Computed values

At the LDA (VWN) level, VAu<sub>5</sub> [P2/m, monoclinic] shows an electronic density of states near the Fermi level (within about 0.4 eV) of 0.752 states/eV per atom and a maximum site-projected spin moment of 2.245 μ_B.